Computed values

* antimony phosphide (SbP) (space group R3m), two-dimensional structure, 1-layer-thick film: HSE06+D3(BJ) (remark: doubtful) electron affinity 3.3 eV